hybrid DFT (HSE06) run on YP5O14 (#15), yttrium vacancy, site 4e at 0 0.47 0.25 (remark: further charges may be stable) finished: ε(2+/+) − E_v = 0.75 eV, E_c − ε(2+/+) = 6.75 eV, ε(+/0) − E_v = 1.37 eV, E_c − ε(+/0) = 6.12 eV, ε(0/2−) − E_v = 2.40 eV, E_c − ε(0/2−) = 5.09 eV
r2SCAN with HSE06 band edges run on Ca3Al2P4 (#15), aluminum self-interstitial finished: ε(0/−) − E_v = 1.80 eV, E_c − ε(0/−) = 0.13 eV
r2SCAN+rVV10 run on EuYbH2I2 (#99) finished: energy above the convex hull = 12 meV/atom, cohesive energy = 3.33 eV per atom, volumetric mass density = 6.77 g/cm^3, formation energy per atom including spin-orbit coupling = -1.268 eV per atom
hybrid DFT (HSE06) run on Cs3Y(PO4)2 (#4), nitrogen-on-oxygen substitution, site 2a at 0.48 0.8 0.21 finished: ε(+/0) − E_v = 1.39 eV, E_c − ε(+/0) = 4.87 eV, ε(0/−) − E_v = 2.89 eV, E_c − ε(0/−) = 3.36 eV
r2SCAN with HSE06 band edges run on YScO3 (#62), zirconium-on-scandium substitution (remark: further charges may be stable) finished: unpaired electron number in the q = +1 state = 0.00, unpaired electron number in the q = -2 state = 1, unpaired electron number in the q = -3 state = 0.00
DFT (r2SCAN) run on Mo0.381Cr0.619Si2 (P6222), random alloy finished: average first-neighbour Mo–Si interatomic distance = 2.58 Å, average first-neighbour Cr–Si interatomic distance = 2.53 Å
DFT (r2SCAN) run on Y11Sn10(001) surface (#139), top layer half a plane of Y, then Sn finished: workfunction = 3.44 eV
r2SCAN+rVV10 run on NaCl-type InTe(110) surface, top layer InTe, then InTe finished: surface formation energy = 0.47 J/m²